rhenium (0001) [P6_3/mmc]/chromium aluminum carbide (0001) [P6_3/mmc] interface
functional: r2SCAN+rVV10
separation work: 6.57 J m⁻²
minimum interfacial distance: 2.67 angstrom
work function difference (film minus the substrate): 0.186 eV

Fm-3m RbF(100) on C2/c Ba2ZnO3(001)
functional: r2SCAN+rVV10
separation work: 0.647 J m⁻²
minimum interfacial distance: 2.60 angstrom
interface dipole (ID): -2.00 eV

strontium chloride (111) [Fm-3m]/cesium dichloroiodide (12-32) [R-3m] interface
functional: r2SCAN+rVV10
separation work: 0.188 J m⁻²
minimum interfacial distance: 2.99 angstrom
interface dipole (ID): 0.512 eV

copper antimony disulfide (001) [Pnma]/zinc monoantimonide (001) [Pbca] interface
functional: r2SCAN+rVV10
separation work: 0.598 J m⁻²
minimum interfacial distance: 2.48 angstrom
interface dipole (ID): 0.322 eV

strontium fluoride (111) [Fm-3m]/RuGa2 (001) [Fddd] interface
functional: r2SCAN+rVV10
separation work: 0.438 J m⁻²
minimum interfacial distance: 2.54 angstrom
interface dipole (ID): -0.899 eV

silicon nitride (10-10) [P6_3/m]/gallium arsenide (110) [F-43m] interface
functional: r2SCAN+rVV10
separation work: 1.53 J m⁻²
minimum interfacial distance: 1.92 angstrom
interface dipole (ID): 1.86 eV

zinc oxide (0001)A [P6_3mc]/AgCd2GaS4 (110) [Pmn2_1] interface, lattice match 2
functional: r2SCAN+rVV10
separation work: 1.32 J m⁻²
minimum interfacial distance: 2.23 angstrom
interface dipole (ID): -1.25 eV

niobium diantimonide (20-1) [C2/m]/aluminum nitride (11-20) [P6_3mc] interface
functional: r2SCAN+rVV10
remark: this method failed a lab check: work of separation
separation work: 0.991 J m⁻²

platinum (100) [Fm-3m]/Pd3S (111) [Cmcm] interface, lattice match 4
functional: r2SCAN+rVV10
separation work: 3.45 J m⁻²
minimum interfacial distance: 2.63 angstrom
work function difference (film minus the substrate): 1.11 eV

P42/mnm SnO2(101) on R-3 CaPtF6(11-20)
functional: r2SCAN+rVV10
separation work: 0.978 J m⁻²
minimum interfacial distance: 2.10 angstrom
interface dipole (ID): -0.307 eV

titanium dioxide (100) [P4_2/mnm]/zirconium silicate (110) [I4_1/amd] interface, lattice match 2
functional: r2SCAN+rVV10
separation work: 1.96 J m⁻²
minimum interfacial distance: 1.94 angstrom
interface dipole (ID): -0.118 eV

I4/mmm Ba2SnO4(001) on Pm-3m BaSnO3(100)
functional: r2SCAN+rVV10
separation work: 2.88 J m⁻²
minimum interfacial distance: 2.06 angstrom
interface dipole (ID): -1.99 eV

Pn-3m Cu2O(110) on F-43m BN(110)
functional: r2SCAN+rVV10
separation work: 1.68 J m⁻²
minimum interfacial distance: 1.52 angstrom
interface dipole (ID): -0.918 eV

magnesium fluoride (100) [P4_2/mnm]/germanium (100) [Fd-3m] interface
functional: r2SCAN+rVV10
separation work: 0.390 J m⁻²
minimum interfacial distance: 2.12 angstrom
interface dipole (ID): 0.448 eV

sodium chloride (100) [Fm-3m]/alumina (100) [C2/m] interface
functional: r2SCAN+rVV10
separation work: 0.275 J m⁻²
minimum interfacial distance: 2.84 angstrom
interface dipole (ID): -0.357 eV

potassium magnesium fluoride (110) [Pm-3m]/silicon nitride (10-10) [P31c] interface
functional: r2SCAN+rVV10
separation work: 2.18 J m⁻²
minimum interfacial distance: 1.63 angstrom
interface dipole (ID): -1.72 eV